Computed values

With RPBE on rescaled r²SCAN geometries, we obtain for N trapped at a vacancy of Ru in RuTi (Pm-3m) (N next to 1 Ru and 4 Ti) (remark: not checked against measurements) an interstitial N–vacancy binding energy without zero-point correction (positive = attractive) of 1.59 eV and an energy released when the vacancy captures an interstitial N atom (positive if exothermic, with r²SCAN zero-point correction) of 1.58 eV.
Calculations on nitrogen trapped by the titanium vacancy in TiSi$_2$ (Cmcm) (N coordinated by 3 Si and 1 Ti) with RPBE on rescaled r²SCAN geometries (remark: not checked against measurements) yield an interstitial N–vacancy binding energy without zero-point correction (positive = attractive) of 0.96 eV and an energy released when the vacancy captures an interstitial N atom (positive if exothermic, with r²SCAN zero-point correction) of 0.95 eV.
With r2SCAN, we obtain for nitrogen trapped by the tungsten vacancy in W$_2$C (P$\bar{3}$1m) (N coordinated by 5 W and 2 C) (remark: not checked against measurements; the lowest interstitial has a host atom off its site, which may take a high barrier to reach; in the undisturbed crystal it would dissolve less, bind to vacancies more strongly and perhaps move faster) an interstitial N–vacancy binding energy without zero-point correction (positive = attractive) of 0.97 eV and a vacancy trapping energy of interstitial nitrogen with zero-point correction (positive when trapping is favorable) of 0.96 eV.
With r2SCAN, we obtain for nitrogen trapped by the silicon vacancy in WSi$_2$ (I4/mmm) (N coordinated by 1 Si and 4 W) (remark: not checked against measurements) an interstitial N–vacancy binding energy without zero-point correction (positive = attractive) of 1.80 eV and a vacancy trapping energy of interstitial nitrogen with zero-point correction (positive when trapping is favorable) of 1.84 eV.